Computed values

reaction Si2H6* → 2 SiH3* on Si-terminated TaSi2(10-12) precovered with 7.9 CH3O per nm², 1.53 nm² surface supercell
functional: rev-vdW-DF2
remark: this method missed its lab check on clean surfaces' barriers; the surface itself rearranges; the layer rearranges into a lower form than its reference; an adsorbed state may be short-lived; it may split as it lands; the layer has a lower arrangement that the search missed; counts from the reactant's rearranged layer; the top may be too high, as its layer is in a higher form than the reactant's; the search may have missed a lower arrangement of the layer; may include a further rebuilding of the surface
forward activation barrier from the adsorbed reactant: 1.91 eV

Ir-Al compound IrAl (space group Pm-3m), Br_i, alternative low-energy configuration, Br coordinated to 2 Al and 4 Ir, 1.57 Å from the closest Al site of the defect-free lattice
functional: r2SCAN+rVV10 on rescaled r2SCAN geometries
remark: not checked against measurements; the real crystal is probably full of vacancies, unlike this ideal one; the small cell strains the interstitial, raising its energy
energy relative to the most stable r2SCAN site (Br with 2 Al and 4 Ir neighbors) excluding zero-point energy: 0.01 eV

Si2Cl6 on CO-covered, Si-terminated Mo3Si(110) (CO coverage 3.0 nm⁻²), 1.35 nm² surface supercell
functional: rev-vdW-DF2
remark: this method missed its lab check on clean surfaces
E_ads (negative if bound): -0.67 eV

3C-SiC (space group F-43m), Cr on Si's site, 3C polytype, charge 0, spin 1, about Td symmetry, nucleus: Si with 4 C at 1.89 Å, 4.36 Å from the atom with the most spin, mean of 6 alike
functional: r2SCAN on HSE06 geometries
N↑ − N↓ in the atom's Voronoi cell: 0.000 electrons

intermediate in the aqueous cleavage of the Sc-N bond of Sc(OH)2(H2O)-NHSc(OH)2(H2O) (a cluster model of ScN) by H2O2 (keeping its O-O bond), 3 further explicit waters, etchant at 1 mol/L, a path on which the metal first binds the new group; at this point: with the bond whole and a new group other than water on the metal
functional: ωB97M-V/SMD//B3LYP-D4
bond order (Wiberg) of the Sc–N linkage to the departing fragment: 0.50
intrinsic atomic orbital (IAO) charge on the Sc center: 1.36 e
IAO-derived partial atomic charge on the N being displaced: -0.99 e

breakdown of CH2NH already adsorbed on Co/Si-terminated CoSi2(110) into CH2* and NH*
functional: RPBE//rev-vdW-DF2
remark: not checked against measurements
ΔrE for separately adsorbed species: -0.63 eV

the reaction CH2CH(CH2)O* + O* → CH2CH(CH)O* + OH* on Rh(100)
functional: rev-vdW-DF2
remark: this method missed its lab check
activation barrier with respect to the separately adsorbed reactants: 1.09 eV

zinc blende GaN co-doped with 25% Ca and 25% Sn on the cation sites, fully relaxed, single Ga24Ca12Sn12N48 SQS
functional: r2SCAN+rVV10
remark: not checked against measurements
ΔE relative to wurtzite: 57.0 meV per formula unit

BH3 adsorbed on the Ru(0001) surface precovered with 11.8 × 10^14 O atoms/cm², 1.02 nm² surface supercell
functional: rev-vdW-DF2
d_min(B–Ru), adsorbate B to surface Ru: 2.16 Å
d_min(H–Ru), adsorbate H to surface Ru: 1.75 Å
longest intra-adsorbate B-H bond length: 1.36 Å

amorphous mixed oxide of indium, gallium and zinc in the atomic proportions 4:1:1, In atom (bonded to 6 O; 3.59 Å from the defect) at an O vacancy (charge 0; the missing O was bonded to 3 In and 1 Zn; nearest metals In at 1.9 Å, In at 2.2 Å, Zn at 2.5 Å, In at 2.6 Å and Ga at 3.2 Å)
functional: DFT-r2SCAN
remark: not checked against measurements; a learned potential made the glass; with the core hole its sign may differ
initial-state ΔBE(In 1s) vs. the In mean in the defect-free film: 0.19 eV
defect-induced initial-state shift in the In 1s binding energy of the same atom: -0.03 eV

P21/c HfO2 co-doped with 12.5% Al and 6.25% Si on the cation sublattice, charge-compensated by vacancies on 3.12% of O sites, fully relaxed, single Hf26Al4Si2O62 SQS
functional: DFT (LDA)
remark: not checked against measurements
energy difference from the polar Pca2_1 phase, E − E(Pca2_1): -76.6 meV per formula unit

uncovered (100) face of Si0.5Ge0.5, reconstructed into asymmetric dimers with primitive (2×2) periodicity, C atom (bonded to 2 H and C, and to Ge of the surface) of intact adsorbed C2H4, areal coverage of 0.82 per square nanometer
functional: PBEsol ΔSCF on r2SCAN+rVV10 geometries
remark: not checked against measurements; one random arrangement of the alloy
C 1s XPS chemical shift referenced to the C atom bonded to C and 2 H in the free C2H4 molecule: -2.09 eV

wurtzite BeO (space group P63mc), B on Be's site next to interstitial H, in its lowest form at each charge
functional: DFT-HSE06
remark: the pair may not be bound; not checked against measurements
CTL (+2/0) referenced to the valence band edge, cell volume changed hydrostatically by -1.5%: 4.523 eV
CTL (+2/0) referenced to the valence band edge, cell volume changed hydrostatically by +1.5%: 4.506 eV
CTL (+2/0) referenced to the valence band edge, -2% in-plane biaxial strain on (001): 4.546 eV
CTL (+2/0) referenced to the valence band edge, +2% in-plane biaxial strain on (001): 4.366 eV
CTL (+2/0) from the valence band edge at -1% strain, [100] uniaxial loading, most favourable orientation: 4.506 eV
CTL (+2/0) from the valence band edge at +1% strain, [100] uniaxial loading, most favourable orientation: 4.474 eV

pristine AlN (10-10) facet, Cl atom (bonded to Ta, and to Al of the surface; one of 4 alike) of intact adsorbed TaCl5, areal coverage of 1.08 per square nanometer
functional: PBEsol ΔSCF on r2SCAN+rVV10 geometries
remark: its lab check passed, but had no case like this; partly dissociated, with a bond stretched by over 18%; at best metastable, as a reacted form is lower
Cl 2p3/2 core ionization energy (relative to the vacuum level of the surface with no adsorbate, calibrated using one experimental peak): 204.22 eV

HfZrO4 (space group Pc), Ga on Hf's site next to W on Hf's site, polar orthorhombic phase, Hf and Zr in alternate (001) planes, charge -2, spin 3/2, about C1 symmetry, nucleus: Ga with 6 O at 1.93 to 2.19 Å, part of the defect, 3.52 Å from the atom with the most spin
functional: DFT-HSE06
remark: the sign means little, as η is near 1
⁶⁹Ga quadrupole coupling constant: 10.3 MHz
asymmetry of the EFG tensor: 0.93

aminated m-HfO2(001) surface with bridging NH2 and bridging OH coverages of 3.8 and 3.8 nm⁻², respectively, surface Hf atom (bonded to 5 O and N, and to S of the adsorbate; 1.3 Å below the adsorbate-free surface's top heavy atom) beside intact adsorbed H2S, areal coverage of 0.95 per square nanometer
functional: r2SCAN ΔSCF on r2SCAN+rVV10 geometries
remark: its lab check passed, but had no case like this; the surface is metastable, as it has a lower form; less sure for a transition metal in a compound
Hf 4f7/2 core-level shift with respect to the substrate line: -0.19 eV
Hf 4f7/2 core-level shift excluding final-state screening, relative to the same line of the substrate: -0.31 eV
core-hole screening contribution to the Hf 4f7/2 BE shift relative to the substrate signal: 0.12 eV